DFT results

amorphous InGaZnO4 of low density (5.53 g/cm³), O atom (bonded to 2 In, 1 Ga and 1 Zn; 2.66 Å from the defect) at interstitial H (charge -1; as H on metal; nearest metals Ga at 1.6 Å, In at 2.5 Å, In at 2.5 Å, Zn at 2.6 Å and Ga at 2.6 Å); HSE06 on r2SCAN geometries (remark: such values missed their lab check; a learned potential made the glass; usually not the lowest form at this charge); nuclear quadrupole coupling constant C_Q of ¹⁷O: -1.89 MHz